DFT results

Task: estimate the r²SCAN with spin–orbit coupling result for negative charge carriers (e⁻) in tetragonal AgMg₂InSe₄ [#121].
Answer: absolute Seebeck coefficient S(T = 600 K) at doping level N = 1e+18 cm⁻³ -362 μV K⁻¹, absolute Seebeck coefficient S(T = 600 K) at doping level N = 1e+19 cm⁻³ -178 μV K⁻¹ and absolute Seebeck coefficient S(T = 600 K) at doping level N = 1e+20 cm⁻³ -56 μV K⁻¹

Q: What does HSE06 with spin–orbit coupling give for holes in Ca2YNbO6 [P21/c]?
A: The absolute Seebeck coefficient S(T = 600 K) at doping level N = 1e+18 cm⁻³ is 827 μV K⁻¹, the absolute Seebeck coefficient S(T = 600 K) at doping level N = 1e+19 cm⁻³ is 629 μV K⁻¹, the absolute Seebeck coefficient S(T = 600 K) at doping level N = 1e+20 cm⁻³ is 430 μV K⁻¹ and the absolute Seebeck coefficient S(T = 600 K) at doping level N = 1e+21 cm⁻³ is 232 μV K⁻¹.

Task: estimate the r²SCAN with spin–orbit coupling result for holes in In7Te10 [R32] (remark: The undoped crystal's own electrons and holes change the coefficient by 10 μV/K or more up to 10¹⁸ per cm³ at 900 K, and the second set's often at heavier doping and lower temperature too. Those values hang on the gap, and on giving electrons and holes the same relaxation time. r2SCAN usually makes a gap too narrow. In the DFT code and without spin-orbit coupling, HSE06 gives these bands a gap of 1.72 eV).
Answer: absolute Seebeck coefficient S(T = 600 K) at doping level N = 1e+18 cm⁻³ 648 μV K⁻¹, absolute Seebeck coefficient S(T = 600 K) at doping level N = 1e+19 cm⁻³ 450 μV K⁻¹, absolute Seebeck coefficient S(T = 600 K) at doping level N = 1e+20 cm⁻³ 251 μV K⁻¹ and absolute Seebeck coefficient S(T = 600 K) at doping level N = 1e+21 cm⁻³ 36 μV K⁻¹

Task: estimate the r²SCAN with spin–orbit coupling result for negative charge carriers (e⁻) in rhombohedral Lu₆WO₁₂ [#148] (remark: The electrons are so heavy that they may hop rather than move in bands, which the calculation assumes).
Answer: absolute Seebeck coefficient S(T = 600 K) at doping level N = 1e+18 cm⁻³ -768 μV K⁻¹, absolute Seebeck coefficient S(T = 600 K) at doping level N = 1e+19 cm⁻³ -570 μV K⁻¹, absolute Seebeck coefficient S(T = 600 K) at doping level N = 1e+20 cm⁻³ -370 μV K⁻¹ and absolute Seebeck coefficient S(T = 600 K) at doping level N = 1e+21 cm⁻³ -166 μV K⁻¹

Q: What does HSE06 with spin–orbit coupling give for hole carriers in trigonal YbI₂ [#164] (remark: The holes are so heavy that they may hop rather than move in bands, which the calculation assumes)?
A: The absolute Seebeck coefficient S(T = 600 K) at doping level N = 1e+18 cm⁻³ is 919 μV K⁻¹, the absolute Seebeck coefficient S(T = 600 K) at doping level N = 1e+19 cm⁻³ is 721 μV K⁻¹, the absolute Seebeck coefficient S(T = 600 K) at doping level N = 1e+20 cm⁻³ is 522 μV K⁻¹ and the absolute Seebeck coefficient S(T = 600 K) at doping level N = 1e+21 cm⁻³ is 323 μV K⁻¹.

Task: estimate the r²SCAN with spin–orbit coupling result for hole carriers in triclinic RbAlAs₂O₇ [#2] (remark: The holes are so heavy that they may hop rather than move in bands, which the calculation assumes).
Answer: absolute Seebeck coefficient S(T = 600 K) at doping level N = 1e+18 cm⁻³ 765 μV K⁻¹, absolute Seebeck coefficient S(T = 600 K) at doping level N = 1e+19 cm⁻³ 567 μV K⁻¹, absolute Seebeck coefficient S(T = 600 K) at doping level N = 1e+20 cm⁻³ 368 μV K⁻¹ and absolute Seebeck coefficient S(T = 600 K) at doping level N = 1e+21 cm⁻³ 166 μV K⁻¹

Task: estimate the r²SCAN with spin–orbit coupling result for hole carriers in orthorhombic NbIrS₄ [#31] (remark: The undoped crystal's own electrons and holes change the coefficient by 10 μV/K or more up to 10¹⁸ per cm³ at 300 K, up to 10²⁰ at 600 K and up to 10²⁰ at 900 K, and the second set's often at heavier doping and lower temperature too. Those values, of which some even have their sign reversed, hang on the gap, and on giving electrons and holes the same relaxation time. r2SCAN usually makes a gap too narrow. HSE06 gives these bands a gap of 0.85 eV).
Answer: absolute Seebeck coefficient S(T = 600 K) at doping level N = 1e+18 cm⁻³ -130 μV K⁻¹, absolute Seebeck coefficient S(T = 600 K) at doping level N = 1e+19 cm⁻³ 43 μV K⁻¹, absolute Seebeck coefficient S(T = 600 K) at doping level N = 1e+20 cm⁻³ 256 μV K⁻¹ and absolute Seebeck coefficient S(T = 600 K) at doping level N = 1e+21 cm⁻³ 80 μV K⁻¹

Q: What does HSE06 with spin–orbit coupling give for negative charge carriers (e⁻) in tetragonal Ca₂TiO₄ [#139]?
A: The absolute Seebeck coefficient S(T = 600 K) at doping level N = 1e+18 cm⁻³ is -601 μV K⁻¹, the absolute Seebeck coefficient S(T = 600 K) at doping level N = 1e+19 cm⁻³ is -402 μV K⁻¹, the absolute Seebeck coefficient S(T = 600 K) at doping level N = 1e+20 cm⁻³ is -205 μV K⁻¹ and the absolute Seebeck coefficient S(T = 600 K) at doping level N = 1e+21 cm⁻³ is -42 μV K⁻¹.